Computed values

SevenNet-l3i5 (machine-learned potential) gives Hf substituting for Ti in La3TiSb5 [P63/mcm] (1 in 4) an energy of substitution of -0.2 eV.

r2SCAN predicts that Pd(Pt) in PtScGe [Pnma] (1 in every 8 substituted) has an energy of substitution of 0.6 eV.

r2SCAN gives Ca(Zr) (6-fold site) in AlZr3C2 MAX phase [P63/mmc] (1 in every 18 substituted) an energy of substitution of 3.5 eV.

PET-OMat-S (machine-learned potential) gives Ru(Al) (next to 8 Al and 3 Mn) in rhombohedral Al8Mn5 (1 in every 16 substituted) an energy of substitution of -0.5 eV.

LDA gives Hf(Np) in fluorite-type NpH2 (1 in every 16 substituted) (remark: not the ground state) an energy of substitution of -2.2 eV.

HSE06 gives Sn(Zn) in ZnTe [P6422] (1 in every 12 substituted) an energy of substitution of 1.3 eV.

r2SCAN+rVV10 gives Al(B) in Mn2YB2 [I4/mmm] (1 in every 10 substituted) an energy of substitution of 1.2 eV.

LDA predicts that Ge substituting for Ga (next to 6 Cr, 4 Ga and 4 Mn) in Cr3MnGa2 [P4mm] (1 in 8) (remark: doubtful: it includes the strain energy of another functional's geometry) has an energy of substitution of 0.1 eV.

r2SCAN predicts that O substituting for S (site 4 of 5) in Mo2Re2S5Te3 [Pm] (1 in 10) (remark: doubtful: it includes the strain energy of another functional's geometry) has an energy of substitution of -0.8 eV.

PBEsol predicts that Si(Ga) (site 3 of 3) in Ga4Cu3PdY2 [C222] (1 in every 12 substituted) has an energy of substitution of -0.6 eV.

SevenNet-l3i5 (machine-learned potential) gives Co(Ni) in Sn2NiCu2Ag3 [P-4m2] (1 in every 4 substituted) an energy of substitution of 0.5 eV.

r2SCAN+D3(BJ)-ATM predicts that Zr substituting for Nb in KNbO3 [Amm2] (1 in 8) has an energy of substitution of 0.5 eV.

r2SCAN gives P(Ge) (site 4 of 5) in Ge5Si3C6 [Cm] (1 in every 15 substituted) an energy of substitution of 0.5 eV.

MS-PBEl gives Mn substituting for Ti in L12 TiPd3 [Pm-3m] (1 in 8) (remark: doubtful: it includes the strain energy of another functional's geometry) an energy of substitution of 0.8 eV.

PBEsol gives Ag substituting for Pd in Sr2PdNiAs4 [Pm] (1 in 4) an energy of substitution of 1.2 eV.

r2SCAN gives Pb(In) (site 1 of 3) in GaIn2Ag3Se6 [C2] (1 in every 4 substituted) an energy of substitution of 1.3 eV.

HSE06 gives Ir(Nb) (6-fold site) in Nb3Si2 [P4/mbm] (1 in every 18 substituted) an energy of substitution of 1.2 eV.

r2SCAN predicts that Zn(Cu) in HgCu2GeS2Te2 [Fmm2] (1 in every 8 substituted) has an energy of substitution of -0.2 eV.

HSE06 gives Bi(Se) (site 2 of 3) in Rb2Sb2SSe3 [P1] (1 in every 12 substituted) an energy of substitution of 2.2 eV.

PBEsol predicts that Zn(Fe) in SnFe2Ba3O9 [P4/mmm] (1 in every 4 substituted) has an energy of substitution of 0.6 eV.

PBEsol predicts that a vanadium substitutional on titanium (site 1 of 3) in Sn2Ti5 [C2/m] (1 in every 20 substituted) has an energy of substitution of 0.4 eV.

r2SCAN predicts that Cd(Sb) in AuLaSb [P63/mmc] (1 in every 12 substituted) has an energy of substitution of 1.7 eV.

LAK gives H(O) in Al2MgO4 [I41/amd] (1 in every 16 substituted) (remark: doubtful: it includes the strain energy of another functional's geometry) an energy of substitution of 8.3 eV.

PBEsol predicts that C(P) in Ca5SbP2 [Fmmm] (1 in every 8 substituted) has an energy of substitution of 4.1 eV.